Simulation summary

rhombohedral NiPdGe₂Si₂ in R3̄m, #166 was studied in SevenNet-0 (machine-learned potential) (remark: doubtful: it relaxed to a cell whose proportions differ from the given one's by over 8%), where its bulk modulus equals 120 GPa.

monoclinic Ga₂InP₂Sb in Cm, #8 was studied in LDA, where its formation energy equals -0.2 eV per atom.

cubic RbCs₂PF₆ in Fm3̄m, #225 was studied in r2SCAN, where its lowest optical phonon at the zone centre (negative if imaginary) equals -209.3 cm⁻¹, its mean electronic relative permittivity equals 2.457, its long-wavelength refractive index (mean over directions) equals 1.567 and its birefringence (extraordinary less ordinary index) equals 0.000.

Within PET-OMat-S (machine-learned potential), trigonal Cd₅MgSe₄Te₂ in P3m1, #156 is found to have a formation energy of -0.6 eV per atom.

Within HSE06+BSE, Sr2AlNbO6 in Fm-3m (+3% biaxial strain in the (111) plane, other dimensions held) is found to have a binding energy of the lowest direct exciton of 0.715 eV and a refractive index at 589 nm with excitons of 2.192.

Within PET-OMat-S (machine-learned potential), tetragonal Pt₄Ir in I4/m, #87 is found to have a formation energy of 0.0 eV per atom.

Within TASK, KBiTe2 in R3m (at 3 GPa) is found to have a computed band gap of 2.0 eV.

Within HSE06, spinel magnesium orthogermanate (+1.5% uniaxial strain along [001]) is found to have a density of 4.358 g/cm³, a mean distance to the nearest neighbour of 1.861 Å, a shortest distance from Ge to its first shell of neighbours of 1.781 Å, a longest distance from Ge to its first shell of neighbours of 1.781 Å and a mean transverse strain of -0.418 %. In experiments on unstrained Mg2GeO4 (spinel, Fd-3m), the density is 4.389 g/cm³ (single crystal, 298 K).

orthorhombic CuTi₂B₂ in Cmmm, #65 was studied in rev-vdW-DF2 (remark: doubtful: it includes the strain energy of another functional's geometry), where its formation energy equals -0.7 eV per atom.

Within AM05, AlB2P2As in I-4m2 (+1% biaxial strain in the (001) plane) is found to have a volume of 15 Å³ per atom.

Within PBEsol, YTi2Rh3 in P4/mmm is found to have a bulk modulus of 161 GPa.

Within TM, monoclinic HfMg₂S₃O in Cm, #8 is found to have a hole mass (harmonic mean over directions) of 0.635 m_e.